Computed values

1. tetragonal LaC2 (I4/mmm), neutral O interstitial, 24-atom cell: PBEsol density of states within about 0.4 eV of the Fermi level 0.260 states/eV per atom
2. Ti₂ZrRuO₈ (Immm): PBE density of states within about 0.4 eV of the Fermi level 0.284 states/eV per atom, spin polarisation near the Fermi level -70.46 %, largest spin moment on one atom 1.055 μB, energy of mixing from TiRuO4 and TiZrO4 in the Cmmm structure 13.14 meV/atom
3. Ge₅C (P-62m): GFN1-xTB (tight binding) density of states within about 0.4 eV of the Fermi level 0.067 states/eV per atom
4. A15 Zr₃Sn (Pm-3n), tungsten on the zirconium site, on 1 of 24 sublattice sites: PBEsol density of states within about 0.4 eV of the Fermi level 1.256 states/eV per atom
5. SnMgTiTe₄, gold on the tin site in a sheet, on 1 of 4 sublattice sites: PBE density of states within about 0.4 eV of the Fermi level 0.552 states/eV per atom, spin polarisation near the Fermi level 17.25 %, net spin moment of the cell 0.968 μB, largest spin moment on one atom 0.292 μB
6. PtCoCu6 (P4/mmm): revPBE (remark: doubtful) density of states within about 0.4 eV of the Fermi level 0.720 states/eV per atom, spin polarisation near the Fermi level -55.41 %
7. TaNbAl₆ (C2/m), neutral aluminum-site vacancy (next to 8 Al, 2 Nb and 2 Ta), cell size N_atoms = 24: PBEsol density of states within about 0.4 eV of the Fermi level 0.357 states/eV per atom
8. WC-type niobium nitride (P-6m2), tantalum on the niobium site, x_Ta = 25%: r2SCAN+rVV10 density of states within about 0.4 eV of the Fermi level 0.085 states/eV per atom
9. L12 AuCu₃: RPBE density of states within about 0.4 eV of the Fermi level 0.291 states/eV per atom
10. PdAu (R-3m), neutral gold-site vacancy, cell size N_atoms = 32: LDA (remark: doubtful) density of states within about 0.4 eV of the Fermi level 0.699 states/eV per atom
11. PtPd₂NiSi₄ (Pm), neutral platinum-site vacancy (site 1 of 2), cell size N_atoms = 32: PBEsol density of states within about 0.4 eV of the Fermi level 0.296 states/eV per atom
12. Mn₂PtNi₉ (Cmmm): PBE density of states within about 0.4 eV of the Fermi level 1.249 states/eV per atom, spin polarisation near the Fermi level -17.22 %, largest spin moment on one atom 3.112 μB